Calculations on the aqueous species Cu(NO3)3(H2O)2⁻ (square pyramidal, doublet, ligand bound by 3 O; ligand, in any protonation state: nitrate) with ωB97M-V/SMD//B3LYP-D4 with no outer waters yield a lowest Wiberg bond order from Cu to the ligand's O of 0.19, a highest Wiberg bond order from Cu to the ligand's O of 0.21, a lowest Wiberg bond order from Cu to water of 0.07 and a highest Wiberg bond order from Cu to water of 0.20.